At the r²SCAN+rVV10 level, GaInO3 II shows an energy of formation of -2.02 eV/atom.
At the DFT-r2SCAN level, Zr3UN4 (P2/c, #13) shows an energy of formation of -1.83 eV/atom.
At the DFT-r2SCAN level, Cd4HgS5 (P63mc, #186) (non-spin-polarized) shows an energy of formation of -0.69 eV/atom.
At the r²SCAN+rVV10 level, InFe2Y6 (Immm, #71) shows an energy of formation of -0.13 eV/atom.
At the DFT-r2SCAN level, IrAgF6 (R-3, #148) shows an energy of formation of -1.61 eV/atom.
According to r²SCAN+rVV10, In2K2Te3 (C2/m, #12) has an energy of formation of -0.88 eV/atom.
At the r²SCANh level, V2SiO5 (I41/amd, #141) shows an energy of formation of -2.93 eV/atom.
According to r²SCAN+U, Co16Ca3LiO32 (P1, #1) has an energy of formation of -1.35 eV/atom.
At the DFT-r2SCAN level, Sc5AgS8 (C2/m, #12) shows an energy of formation of -1.93 eV/atom.
According to DFT-r2SCAN, LuSeO3F (P-1, #2) (non-spin-polarized) has an energy of formation of -2.54 eV/atom.
At the DFT-r2SCAN level, IrV64Si31C32 (P-6m2, #187) (non-spin-polarized) shows an energy of formation of -0.58 eV/atom.
According to r²SCAN+rVV10, HgTl2SiTe4 (I-42m, #121) has an energy of formation of -0.26 eV/atom.
As measured, W3Y2O12 (Pbcn) has a formation enthalpy of -4740 kJ/mol. At the r²SCAN+U level, orthorhombic W3Y2O12 (Pbcn, #60) shows an energy of formation of -2.79 eV/atom.
At the r²SCAN+rVV10 level, B2 TlLa shows an energy of formation of -0.55 eV/atom.
At the r²SCAN+rVV10 level, NbS2ICl (P-1, #2) shows an energy of formation of -1.02 eV/atom.
According to DFT-PBEsol, GaCu3Li2 (R-3m, #166) has an energy of formation of -0.16 eV/atom.
According to DFT-r2SCAN, Y8P3S4 (C2/m) has an energy of formation of -2.00 eV/atom.
According to DFT-PBEsol, HfMnSb2 (P-3m1) has an energy of formation of -0.23 eV/atom.
At the r²SCAN+rVV10 level, AgZn2O4B (P21/c, #14) shows an energy of formation of -1.61 eV/atom.
At the DFT-r2SCAN level, V48N30F (R-3, #148) (non-spin-polarized) shows an energy of formation of -1.13 eV/atom.
At the r²SCAN+rVV10 level, La2TeI2 (P-3m1, #164) shows an energy of formation of -1.73 eV/atom.
According to DFT (LDA), Zr6O2N (Pnnm, #58) has an energy of formation of -1.88 eV/atom.
At the DFT-r2SCAN level, Ni3Cu2Li5O10 (P-1, #2) shows an energy of formation of -1.42 eV/atom.
According to DFT-r2SCAN, lisiguangite (PtCuBiS3) has an energy of formation of -0.47 eV/atom.